Calculated properties

ZnCdHg$_2$Te$_4$ (No. 8) was studied in PET-OMAD-S (machine-learned potential), where its formation energy per atom equals -0.25 eV per atom.
Mn4Al3Ga9 (P2/m) was studied in PBEsol, where its formation energy per atom equals -0.18 eV per atom.
Within r2SCAN, Ag4Zn8Ga (Pmm2) is found to have a formation energy per atom of 0.01 eV per atom.
Within HSE06, Sr$_4$AsPClBr (No. 10) is found to have a formation energy per atom of -1.78 eV per atom.